Computed values

A Ga atom (bonded to 4 O; to 5 O without the defect; 2.14 Å from the defect) at an O vacancy (charge +2; the missing O was bonded to 1 In and 2 Ga; nearest metals Ga at 2.1 Å, Ga at 2.2 Å, In at 2.3 Å, Ga at 3.2 Å and In at 3.5 Å) in amorphous oxide of In and Ga in the atomic ratio 2:1 was studied in LAK on r2SCAN geometries (remark: such values missed their lab check; a learned potential made the glass; the sign means little, as η is near 1), where its nuclear quadrupole coupling constant C_Q of ⁷¹Ga equals -19.9 MHz.
A Si dangling bond (backed by three Si, a centre of the Pb family) near the interface of SiO2 on Si0.75Ge0.25(110) strained to the silicon lattice (0.9 Å into the Si0.75Ge0.25 from interface 1, total charge 0, reaction: Si-H + HF → Si-F + H2) was studied in HISS (remark: one path at one site in one model; not checked against measurements), where its forward barrier height equals 1.83 eV, its reverse activation energy equals 2.43 eV and its reaction energy ΔE_r (E_FS − E_IS) equals -0.60 eV.
tin-doped c-SrTiO3 (Pm-3m) (Sn on 12.5% of Ti sites, 2.1×10²¹ Sn atoms per cm³) (periodically repeated neutral dopants, lattice constants fixed at the undoped r2SCAN values, no SOC) was studied in LAK on r2SCAN geometries (remark: not checked against measurements; forms that distort the whole host were lower), where its no. of free carriers per dopant (host conduction or valence band) equals 0.00.
Within ωB97X-D3(BJ), the exchange reaction Ti(CH3)F3(g) + Al(CH3)3(g) → Ti(CH3)2F2(g) + Al(CH3)2F(g) is found to have a Δ_rS(298 K, 1 bar) of 16.6 J/(mol K) and a ΔZPE of reaction of -1.7 kJ/mol.
A surface O atom (bonded to Zn, and to C of the adsorbate; accepting an H bond from O; 0.6 Å above the adsorbate-free surface's top heavy atom) beside intact adsorbed acetylacetone (enol) on hydroxylated (0001) surface of wurtzite ZnO with 5.6 bridging OH groups per nm² (coverage 0.92 × 10¹⁴ cm⁻²) was studied in r2SCAN+rVV10 (remark: the slab has an unscreened polarization field; at best metastable, as a reacted form is lower; a bond of the surface opens), where its bond length d(O-Zn) equals 1.97 angstrom, its O–C bond length to the adsorbate equals 1.36 angstrom and its acceptor···H separation in the H bond accepted from O–H equals 1.53 angstrom.
Substitutional gallium neighboring interstitial manganese in silicon (Si) (charge 0, spin 2, about Cs symmetry, nucleus: Ga with 4 Si at 2.34 to 2.47 Å and 1 Mn at 2.49 Å, part of the defect, 2.49 Å from the atom with the most spin) was studied in hybrid DFT (HSE06) (remark: the isotropic part lacks core polarization), where its principal value of A(⁶⁹Ga) closest to zero equals -17.3 MHz, its intermediate-magnitude principal value of the ⁶⁹Ga hyperfine tensor equals -17.6 MHz and its largest-magnitude principal value of the ⁶⁹Ga hyperfine tensor equals -26.4 MHz.
the gas-phase ligand exchange TiH2Cl2 + SiH4 → TiH3Cl + SiH3Cl was studied in PBE0-D3(BJ)//ωB97X-D3(BJ) (remark: not checked against measurements), where its enthalpy of reaction at 298 K equals 123.2 kJ/mol.
The etch step (*Ge)2(*GeH)Ge• + HCl(g) → (*Ge)2(*GeH)GeCl + H(g) (the dangling bond taking Cl from HCl) on Ge(100)-(2×1), with one H on each dimer atom (1.28 nm² cell) was studied in HSE06-D3(BJ)//r2SCAN+rVV10 (remark: this method missed its lab check on barriers; semilocal DFT tends to lower or remove radicals' barriers), where its E_act (adsorbed reactants → TS) equals 1.15 eV, its TS energy relative to isolated reactants equals 0.87 eV, its reverse barrier from the adsorbed products equals 0.13 eV and its max(E_later − E_earlier) over all pairs of states on the reaction pathway, desorption included equals 1.15 eV.
A surface Ni atom (bonded to 4 Si, and to I and Ti of the adsorbate; 0.2 Å above the adsorbate-free surface's top heavy atom) beside reacted TiI4 (split into I2Ti (on Ni and Si), I (on Si) and I (on Ni)) on bare, unpassivated NiSi(010) (space group No. 62, Pnma setting, b shortest) (coverage 0.89 × 10¹⁴ cm⁻²) was studied in r2SCAN+rVV10 (remark: the thin slab distorts; the surface is metastable, as it has a lower form; other products may be lower), where its smallest bonded Ni–Si distance equals 2.28 angstrom, its maximum bond distance r_max(Ni–Si) equals 2.38 angstrom, its Ni–I bond length to the adsorbate equals 2.64 angstrom and its Ni–Ti bond length to the adsorbate equals 2.77 angstrom.
the short-circuited Co(0001)/Pca2_1-HfO2(111)/Co(0001) heterostructure (monodomain layer 6 cation planes thick, abrupt junctions, hcp Co strained to be commensurate with it, P taken as the difference from cubic fluorite) was studied in r2SCAN+rVV10 (remark: the same calculation in HSE06 missed its lab check; an electrode reconstructed), where its electron injection barrier at the electrode from which the polarization points away equals 1.91 eV, its E_C − E_F at the interface that the polarisation points towards equals 2.04 eV, its p-type Schottky barrier with polarisation pointing away from the interface equals 3.05 eV and its φ_Bp at the interface where P points from the film into the electrode equals 2.92 eV.
Within HISS + one-dimensional multiphonon theory with HSE06 coupling, fluorine at the nitrogen position neighboring sulfur at the nitrogen position in gallium nitride (GaN) (total magnetic moment 1 μB for q = +2 and 0 μB for q = +1) (remark: one charge is never the lowest (negative U); the pair isn't bound at some charges; from an extrapolated curve; such values missed their lab check badly, and real capture can be far faster) is found to have an electron capture cross-section σ_n at 300 K via direct multiphonon emission, defect charge q = +2 before capture of 2e-14 cm².
An O atom (neighbours Ga at 1.84 Å (which has 5 O), Zn at 1.99 Å (5 O), Zn at 2.06 Å (5 O), In at 2.11 Å (5 O)) in amorphous indium gallium zinc oxide with an atomic ratio of In:Ga:Zn = 5:1:6 (sample 5, generated by quenching, no defect introduced, smeared by 1 eV, energy axis anchored to the peak position measured for ZnO) was studied in r2SCAN with a full core hole (remark: such values missed their lab check; a learned potential made the glass), where its O K-edge absorption onset at a cross section of 0.25 Mb equals 532.32 eV, its spectral centroid E_c of the oxygen K-edge absorption in the range 528 to 548 eV equals 538.98 eV, its energy position of peak 1 of 3 in the O K-edge X-ray absorption near-edge structure equals 535.8 eV, its absorption peak position E_peak at the O K edge (peak 2 of 3) equals 540.5 eV and its O K-edge photoabsorption peak location (no. 3 of 3) equals 542.5 eV.
the reaction RhO(cod)* → Rh(cod)* + O* on Rh(100) (cod: 1,5-cyclooctadiene) was studied in harmonic transition-state theory on r2SCAN+rVV10//rev-vdW-DF2 (remark: the same calculation in rev-vdW-DF2 missed its lab check on barriers; the saddle has no imaginary mode on a rigid slab), where its log10 of the forward rate constant in s⁻¹ at 200 °C equals 11.2, its log10 of the forward rate constant in s⁻¹ at 300 °C equals 11.5, its log10 of the forward rate constant in s⁻¹ at 400 °C equals 11.8 and its common logarithm of the rate constant of the back reaction in s⁻¹ per site, at 300 °C and unit coverages equals 10.3.
B on Si's site next to N on O's site in Si2N2O [Cmc21] (charge +1, spin 1/2, about C1 symmetry, nucleus: Si with 1 O at 1.60 Å and 3 N at 1.69 to 1.83 Å, 2.74 Å from the atom with the most spin) was studied in PBEsol on HSE06 geometries, where its N↑ − N↓ in the atom's Voronoi cell equals 0.015 electrons.
Within ωB97M-V/C-PCM//B3LYP-D4, aqueous H2O2 oxidation, with HF participating, of the Si–Ge bond in a cluster mimicking SiGe (SiH(GeH3)(OH)-GeH3) (3 extra explicit H2O, preassociated etchant at 1 mol/L, multistep oxidation) (remark: this method missed its lab check; ωB97M-V's barriers for Ge and SiGe are far above those from measured etch rates) is found to have a Gibbs free energy of activation ΔG‡ at 25 °C for the greatest climb from the reactants or any previously reached minimum of 80.6 kJ/mol and a log10 of the pseudo-first-order Eyring rate constant per bond in s⁻¹ at 25 °C and 1 mol/L preassociated etchant of -1.3.
Within optB88-vdW//rev-vdW-DF2, the reaction HF* → F* + H* on Ru/Si-terminated CsCl-type RuSi(110) precovered with 14.4 F per nm² (surface cell area 0.97 nm²) (remark: the same calculation in rev-vdW-DF2 missed its lab check on clean surfaces' barriers; the layer has a lower arrangement that the search missed; the surface itself rearranges; counts from the reactant's rearranged layer; the search may have missed a lower arrangement of the layer; may include a further rebuilding of the surface; the layer is metastable) is found to have a TS energy vs. gas-phase reactant of 1.25 eV.